First-principles data

## AcVO4 (Cmcm), NM calculation
r2SCAN meta-GGA results
mean atomic volume: 16 Å³ per atom

## CrSn6Ge6Te13 (P1)
DFT (PBEsol) results
mean atomic volume: 28 Å³ per atom

## Ac2MoO6 (I41/acd)
r2SCAN meta-GGA results
bulk modulus B0: 94 GPa

## CsHf6Si6Sb4Te2 (I4/mmm), (001) facet
r2SCAN+rVV10 results
work function Φ: 2.1 eV